Computed values

With r2SCAN, we obtain for Ga-Y co-doped wurtzite AlN with 4.17% Ga and 4.17% Y on the cation sites (fully relaxed, single Al44Ga2Y2N48 SQS, single domain) (remark: not checked against measurements) a piezoelectric coefficient e33 of 1.50 C/m2, a piezoelectric coefficient e31 of -0.59 C/m2, a piezoelectric coefficient e15 of -0.33 C/m2 and an effective piezoelectric stress coefficient e31,f of a clamped film of -1.05 C/m2.

Calculations on wurtzite GaN with Gd on 25% of the cation sites (stress-free, one quasi-random Ga36Gd12N48 cell, single domain) with HSE06 (remark: not checked against measurements) yield a piezoelectric coefficient e33 of 1.40 C/m2, a piezoelectric coefficient e31 of -0.59 C/m2, a piezoelectric coefficient e15 of -0.33 C/m2 and an effective piezoelectric stress coefficient e31,f of a clamped film of -1.20 C/m2.

Calculations on Mg-Si co-doped wurtzite AlN with 8.33% Mg and 8.33% Si on the cation sites (fully relaxed, single Al40Mg4Si4N48 SQS, single domain) with LDA (remark: not checked against measurements) yield a piezoelectric coefficient e33 of 1.64 C/m2, a piezoelectric coefficient e31 of -0.65 C/m2, a piezoelectric coefficient e15 of -0.37 C/m2 and an effective piezoelectric stress coefficient e31,f of a clamped film of -1.18 C/m2.

With LDA, we obtain for polar orthorhombic (Pca21) HfO2 with Sr on 3.12% of the cation sites and compensating vacancies on 1.56% of the O sites (biaxially strained (-1%) (001) film, one Hf31SrO63 special quasi-random supercell, monodomain state, direction 1 the long axis and direction 3 the polar axis, with P measured from fluorite) (remark: not checked against measurements) a piezoelectric coefficient e33 of -1.24 C/m2, a piezoelectric coefficient e31 of -0.88 C/m2, a piezoelectric coefficient e32 of -1.47 C/m2, a piezoelectric coefficient e15 of -0.06 C/m2 and a piezoelectric coefficient e24 of 0.69 C/m2.

Calculations on wurtzite AlN with Mg on 8.33% of the cation sites and Zr on 8.33% of the cation sites (stress-free, one quasi-random Al40Mg4Zr4N48 cell, single domain) with PBEsol (remark: not checked against measurements) yield a piezoelectric coefficient e33 of 2.01 C/m2, a piezoelectric coefficient e31 of -0.70 C/m2, a piezoelectric coefficient e15 of -0.35 C/m2 and an effective piezoelectric stress coefficient e31,f of a clamped film of -1.54 C/m2.

Calculations on polar orthorhombic Hf0.5Zr0.5O2 (space group Pca2_1) with 3.12% of the cations replaced by Sc and 3.12% by Ta (fully relaxed, one Hf15Zr15ScTaO64 special quasirandom structure (SQS), single-domain, x_1 along the long axis and x_3 along P, with P referenced to fluorite) with PBEsol (remark: not checked against measurements) yield a piezoelectric coefficient e33 of -1.43 C/m2, a piezoelectric coefficient e31 of -1.63 C/m2, a piezoelectric coefficient e32 of -1.59 C/m2, a piezoelectric coefficient e15 of -0.26 C/m2 and a piezoelectric coefficient e24 of 0.72 C/m2.

With HSE06, we obtain for polar orthorhombic (Pca21) HfO2 with Sc on 18.8% of the cation sites and compensating vacancies on 4.69% of the O sites (fully relaxed, one Hf26Sc6O61 special quasirandom structure (SQS), single-domain, x_1 along the long axis and x_3 along P, with P referenced to fluorite) (remark: not checked against measurements; the polar phase is strongly distorted; a more distorted form of the stress-free polar phase is lower; functionals disagree widely) a piezoelectric coefficient e33 of 0.26 C/m2.

With PBEsol, we obtain for polar orthorhombic (Pca21) HfO2 with Sc on 12.5% of the cation sites and compensating vacancies on 3.12% of the O sites (biaxially strained (-2%) (111) film, one Hf28Sc4O62 special quasi-random supercell, monodomain state, direction 1 the long axis and direction 3 the polar axis, with P measured from fluorite) (remark: not checked against measurements) a piezoelectric coefficient e33 of -0.92 C/m2, a piezoelectric coefficient e31 of -0.30 C/m2, a piezoelectric coefficient e32 of -1.21 C/m2, a piezoelectric coefficient e15 of 0.13 C/m2 and a piezoelectric coefficient e24 of 0.65 C/m2.

With LDA, we obtain for wurtzite Al0.75Sc0.25N with 8.33% La on the cation sublattice ((0001) film, biaxial strain ε = 0%, one Al32Sc12La4N48 quasirandom cell, no domain walls) (remark: not checked against measurements) a piezoelectric coefficient e33 of 2.54 C/m2, a piezoelectric coefficient e31 of -0.70 C/m2, a piezoelectric coefficient e15 of -0.47 C/m2 and an effective piezoelectric stress coefficient e31,f of a clamped film of -2.12 C/m2.

Calculations on wurtzite AlN with 16.7% In on the cation sublattice, the In atoms occupying only every other basal plane (Al40In8N48 supercell, zero stress, monodomain) with r2SCAN (remark: not checked against measurements) yield a piezoelectric coefficient e33 of 1.27 C/m2, a piezoelectric coefficient e31 of -0.56 C/m2, a piezoelectric coefficient e15 of -0.35 C/m2 and an effective piezoelectric stress coefficient e31,f of a clamped film of -0.92 C/m2.

Calculations on polar orthorhombic HfO2 (space group Pca2_1) with 6.25% of the cations replaced by La and 6.25% by Nb (biaxially strained (-2%) (001) film, one Hf28La2Nb2O64 special quasi-random supercell, monodomain state, direction 1 the long axis and direction 3 the polar axis, with P measured from fluorite) with PBEsol (remark: not checked against measurements) yield a piezoelectric coefficient e33 of -0.90 C/m2, a piezoelectric coefficient e31 of -1.01 C/m2, a piezoelectric coefficient e32 of -1.35 C/m2, a piezoelectric coefficient e15 of -0.02 C/m2 and a piezoelectric coefficient e24 of 0.93 C/m2.

With PBEsol, we obtain for wurtzite AlN with 25% Gd on the cation sublattice (fully relaxed, single Al36Gd12N48 SQS, single domain) (remark: not checked against measurements) a piezoelectric coefficient e33 of 1.83 C/m2, a piezoelectric coefficient e31 of -0.74 C/m2, a piezoelectric coefficient e15 of -0.44 C/m2 and an effective piezoelectric stress coefficient e31,f of a clamped film of -1.57 C/m2.

Calculations on polar orthorhombic (Pca21) HfO2 with Er on 6.25% of the cation sites and compensating vacancies on 1.56% of the O sites (biaxially strained (-2%) (001) film, one Hf30Er2O63 special quasi-random supercell, monodomain state, direction 1 the long axis and direction 3 the polar axis, with P measured from fluorite) with LDA (remark: not checked against measurements) yield a piezoelectric coefficient e33 of -0.91 C/m2, a piezoelectric coefficient e31 of -0.50 C/m2, a piezoelectric coefficient e32 of -1.41 C/m2, a piezoelectric coefficient e15 of 0.07 C/m2 and a piezoelectric coefficient e24 of 0.83 C/m2.

Calculations on polar orthorhombic (Pca21) ZrO2 with Ga on 6.25% of the cation sites and compensating vacancies on 1.56% of the O sites (fully relaxed, one Zr30Ga2O63 special quasirandom structure (SQS), single-domain, x_1 along the long axis and x_3 along P, with P referenced to fluorite) with r2SCAN (remark: not checked against measurements) yield a piezoelectric coefficient e33 of -1.14 C/m2, a piezoelectric coefficient e31 of -1.57 C/m2, a piezoelectric coefficient e32 of -1.96 C/m2, a piezoelectric coefficient e15 of -0.25 C/m2 and a piezoelectric coefficient e24 of 1.01 C/m2.

Calculations on wurtzite ZnO with Mg on 16.7% of the cation sites ((0001) film at +2% biaxial strain, one quasi-random Zn40Mg8O48 cell, single domain) with PBEsol (remark: not checked against measurements) yield a piezoelectric coefficient e33 of 1.65 C/m2, a piezoelectric coefficient e31 of -0.50 C/m2, a piezoelectric coefficient e15 of -0.40 C/m2 and an effective piezoelectric stress coefficient e31,f of a clamped film of -1.51 C/m2.

With r2SCAN, we obtain for polar orthorhombic (Pca21) HfO2 with Mg on 9.38% of the cation sites and compensating vacancies on 4.69% of the O sites (fully relaxed, one Hf29Mg3O61 special quasirandom structure (SQS), single-domain, x_1 along the long axis and x_3 along P, with P referenced to fluorite) (remark: not checked against measurements; functionals disagree widely) a piezoelectric coefficient e33 of -0.80 C/m2.

Calculations on wurtzite AlN with 12.5% Sc on the cation sublattice (fully relaxed, single Al42Sc6N48 SQS, single domain) with r²SCAN+rVV10 yield a piezoelectric coefficient e33 of 1.84 C/m2, a piezoelectric coefficient e31 of -0.66 C/m2, a piezoelectric coefficient e15 of -0.30 C/m2 and an effective piezoelectric stress coefficient e31,f of a clamped film of -1.39 C/m2.

Calculations on polar orthorhombic (Pca21) HfO2 with Gd on 3.12% of the cation sites and Nb on 3.12% of the cation sites (stress-free, one quasi-random Hf30GdNbO64 cell, single domain, axis 1 the long one and 3 along the polarization as counted from fluorite) with LDA (remark: not checked against measurements) yield a piezoelectric coefficient e33 of -1.51 C/m2, a piezoelectric coefficient e31 of -1.36 C/m2, a piezoelectric coefficient e32 of -1.40 C/m2, a piezoelectric coefficient e15 of -0.17 C/m2 and a piezoelectric coefficient e24 of 0.74 C/m2.

Calculations on polar orthorhombic (Pca21) ZrO2 with Ce on 6.25% of the cation sites ((111) film at -2% biaxial strain, one quasi-random Zr30Ce2O64 cell, single domain, axis 1 the long one and 3 along the polarization as counted from fluorite) with r²SCAN+rVV10 (remark: not checked against measurements) yield a piezoelectric coefficient e33 of -2.30 C/m2, a piezoelectric coefficient e31 of -1.26 C/m2, a piezoelectric coefficient e32 of -2.07 C/m2, a piezoelectric coefficient e15 of -0.12 C/m2 and a piezoelectric coefficient e24 of 0.78 C/m2.

Calculations on Sn-alloyed polar Pca2₁ Hf0.5Zr0.5O2 with Sn on 6.25% of cation sites (biaxially strained (+2%) (001) film, one Hf15Zr15Sn2O64 special quasi-random supercell, monodomain state, direction 1 the long axis and direction 3 the polar axis, with P measured from fluorite) with r2SCAN (remark: not checked against measurements) yield a piezoelectric coefficient e33 of -2.41 C/m2, a piezoelectric coefficient e31 of -4.12 C/m2, a piezoelectric coefficient e32 of -2.26 C/m2, a piezoelectric coefficient e15 of -0.74 C/m2 and a piezoelectric coefficient e24 of 0.38 C/m2.

With r2SCAN, we obtain for wurtzite GaN with 41.7% Sc on the cation sublattice ((0001) film, biaxial strain ε = +1%, one Ga28Sc20N48 quasirandom cell, no domain walls) (remark: not checked against measurements) a piezoelectric coefficient e33 of 2.28 C/m2, a piezoelectric coefficient e31 of -0.50 C/m2, a piezoelectric coefficient e15 of -0.16 C/m2 and an effective piezoelectric stress coefficient e31,f of a clamped film of -2.05 C/m2.

Calculations on wurtzite Al0.67Sc0.33N with substitutional Ca (4.17% of cations) and substitutional O (4.17% of anions) (fully relaxed, single Al30Sc16Ca2N46O2 SQS, single domain) with PBEsol (remark: not checked against measurements) yield a piezoelectric coefficient e33 of 3.09 C/m2, a piezoelectric coefficient e31 of -0.83 C/m2, a piezoelectric coefficient e15 of -0.24 C/m2 and an effective piezoelectric stress coefficient e31,f of a clamped film of -3.32 C/m2.

Calculations on polar orthorhombic (Pca21) ZrO2 with Mg on 9.38% of the cation sites and compensating vacancies on 4.69% of the O sites (fully relaxed, one Zr29Mg3O61 special quasirandom structure (SQS), single-domain, x_1 along the long axis and x_3 along P, with P referenced to fluorite) with r2SCAN (remark: not checked against measurements; a more distorted form of the stress-free polar phase is lower; functionals disagree widely) yield a piezoelectric coefficient e33 of -0.45 C/m2.

With r²SCAN+rVV10, we obtain for wurtzite ZnO with 33.3% Cd on the cation sublattice (fully relaxed, single Zn32Cd16O48 SQS, single domain) (remark: not checked against measurements) a piezoelectric coefficient e33 of 1.48 C/m2, a piezoelectric coefficient e31 of -0.68 C/m2, a piezoelectric coefficient e15 of -0.55 C/m2 and an effective piezoelectric stress coefficient e31,f of a clamped film of -1.62 C/m2.

With PBEsol, we obtain for Ca-Ti co-doped wurtzite AlN with 16.7% Ca and 16.7% Ti on the cation sites ((0001) film, biaxial strain ε = -3%, one Al32Ca8Ti8N48 quasirandom cell, no domain walls) (remark: not checked against measurements) a piezoelectric coefficient e33 of 1.02 C/m2, a piezoelectric coefficient e31 of -0.74 C/m2, a piezoelectric coefficient e15 of -0.52 C/m2 and an effective piezoelectric stress coefficient e31,f of a clamped film of -1.17 C/m2.

With PBEsol, we obtain for Hf0.5Zr0.5O2, polar orthorhombic Pca21 structure, O sublattice 3.12% vacant with no charge compensation (biaxially strained (0%) (001) film, one Hf16Zr16O62 special quasi-random supercell, monodomain state, direction 1 the long axis and direction 3 the polar axis, with P measured from fluorite) (remark: not checked against measurements) a piezoelectric coefficient e33 of -1.76 C/m2, a piezoelectric coefficient e31 of -1.34 C/m2, a piezoelectric coefficient e32 of -1.52 C/m2, a piezoelectric coefficient e15 of -0.21 C/m2 and a piezoelectric coefficient e24 of 0.72 C/m2.

With r2SCAN, we obtain for wurtzite AlN with Sc on 33.3% of the cation sites, with the dopants confined to every second basal plane (stress-free, Al32Sc16N48 cell, single domain) a piezoelectric coefficient e33 of 1.88 C/m2, a piezoelectric coefficient e31 of -0.60 C/m2, a piezoelectric coefficient e15 of -0.28 C/m2 and an effective piezoelectric stress coefficient e31,f of a clamped film of -1.59 C/m2.

With PBEsol, we obtain for Mg-Ti co-doped wurtzite AlN with 16.7% Mg and 16.7% Ti on the cation sites ((0001) film, biaxial strain ε = +1%, one Al32Mg8Ti8N48 quasirandom cell, no domain walls) (remark: not checked against measurements) a piezoelectric coefficient e33 of 2.34 C/m2, a piezoelectric coefficient e31 of -0.59 C/m2, a piezoelectric coefficient e15 of -0.19 C/m2 and an effective piezoelectric stress coefficient e31,f of a clamped film of -1.95 C/m2.

Calculations on polar orthorhombic (Pca21) Hf0.5Zr0.5O2 with Y on 6.25% of the cation sites and compensating vacancies on 1.56% of the O sites ((001) film at -1% biaxial strain, one quasi-random Hf15Zr15Y2O63 cell, single domain, axis 1 the long one and 3 along the polarization as counted from fluorite) with r²SCAN+rVV10 (remark: not checked against measurements) yield a piezoelectric coefficient e33 of -1.16 C/m2, a piezoelectric coefficient e31 of -0.88 C/m2, a piezoelectric coefficient e32 of -1.59 C/m2, a piezoelectric coefficient e15 of -0.08 C/m2 and a piezoelectric coefficient e24 of 0.72 C/m2.

With PBEsol, we obtain for polar orthorhombic (Pca21) Hf0.5Zr0.5O2 with Y on 6.25% of the cation sites, Sc on 6.25% of the cation sites and compensating vacancies on 3.12% of the O sites (stress-free, one quasi-random Hf14Zr14Y2Sc2O62 cell, single domain, axis 1 the long one and 3 along the polarization as counted from fluorite) (remark: not checked against measurements; the polar phase is strongly distorted; functionals disagree widely) a piezoelectric coefficient e33 of 1.09 C/m2.

Calculations on wurtzite ZnO with 25% Ca on the cation sublattice ((0001) film, biaxial strain ε = 0%, one Zn36Ca12O48 quasirandom cell, no domain walls) with LDA (remark: not checked against measurements) yield a piezoelectric coefficient e33 of 1.84 C/m2, a piezoelectric coefficient e31 of -0.65 C/m2, a piezoelectric coefficient e15 of -0.45 C/m2 and an effective piezoelectric stress coefficient e31,f of a clamped film of -2.04 C/m2.

Calculations on wurtzite GaN with Zn on 12.5% of the cation sites and W on 4.17% of the cation sites (stress-free, one quasi-random Ga40Zn6W2N48 cell, single domain) with HSE06 (remark: not checked against measurements) yield a piezoelectric coefficient e33 of 0.70 C/m2, a piezoelectric coefficient e31 of -0.37 C/m2, a piezoelectric coefficient e15 of -0.23 C/m2 and an effective piezoelectric stress coefficient e31,f of a clamped film of -0.57 C/m2.